DFT results

W(110) with its terrace covered by 3.5 F per nm², etch step *WO2 + *F → WO2F(g) (the W is an adatom, and takes F from the terrace), lateral cell area of 1.13 nm² by r2SCAN+rVV10 -> interatomic W-F distance in the activated complex (bond made by the reaction) 2.93 angstrom, W-F separation at the saddle point (bond broken in the reaction) 2.90 angstrom, lower bound on the magnitude of the transition-state imaginary frequency 149 cm^-1
uncovered Ru(0001) surface, reaction WF4* → WF3* + F* (further dissociation; following WF6 → WF5* + F* and then WF5* → WF4* + F*; the grafted W is bonded to three Ru of the surface), 1.01 nm² slab cell by r2SCAN+rVV10 -> TS bond length of the W–F bond that is cleaved 2.62 angstrom, lower bound on the TS imaginary frequency 183 cm^-1